Calculated properties

formula & system & theory & remark & quadrupole coupling C_Q of ¹⁷O [MHz] & field-gradient asymmetry η \\
\hline
amorphous InGaZnO4 (cooled at 3 K/ps) & O atom (bonded to 1 In, 1 Ga and 1 Zn; 3.16 Å from the defect) at an O vacancy (charge 0; the missing O was bonded to 3 In and 1 Zn; nearest metals In at 1.4 Å, In at 2.0 Å, In at 2.7 Å, Zn at 2.7 Å and Ga at 3.1 Å) & r2SCAN meta-GGA & such values missed their lab check; a learned potential made the glass; it may ionize in a larger cell & 4.55 & 0.37 \\